Simulation summary

Calculations on a (010) slab of Ca-Pd-Cd compound CaPdCd [Pnma] (8.6 Å thick film) with HSEsol yield a work function of 3.5 eV.
With HSE06, we obtain for a (10-10) slab of Y-Ni-Ga-Al compound YNi₄Ga₂Al [R-3m] (5.8 Å thick film) a work function of 4.1 eV.
Calculations on the (100) surface of Sr2Pt4Si3 [I-4m2] (6.2 Å film) with r²SCAN yield a work function of 3.8 eV.
With GAM, we obtain for the La₃As₂S(010) surface [Immm] (9.0 Å thick film) a work function of 2.9 eV.
With PBEsol, we obtain for the (10-10) surface of BaCaF2 [R-3m] (11.3 Å film) a work function of 2.5 eV.
Calculations on the (10-10) surface of LiC6 [P6/mmm] (7.5 Å film) with LDA yield a work function of 5.7 eV.
With LDA, we obtain for a (100) slab of magnesium antimonide Mg₅Sb [Cmmm] (4.4 Å thick film) a work function of 3.5 eV.
With HSE06, we obtain for the (100) surface of TaCoNi2 [I-4m2] (3.6 Å film) a work function of 4.3 eV.
With optB88-vdW, we obtain for the Ba_La defect in a sheet of LaFI₂ (1 in every 9 substituted) a work function of 6.5 eV.
Calculations on the Pb₃Sn₃SeTe₅(110) surface [P2/m] (3.9 Å thick film) with LDA yield a work function of 4.4 eV.
Calculations on the La₆GeTe₅(010) surface [C2/m] (20.2 Å thick film) with HSE06 yield a work function of 2.8 eV.
With vdW-DF3-opt2, we obtain for a (101) slab of Y-Rh-Pd compound Y₅RhPd₄ [P4/mmm] (13.5 Å thick film) a work function of 3.7 eV.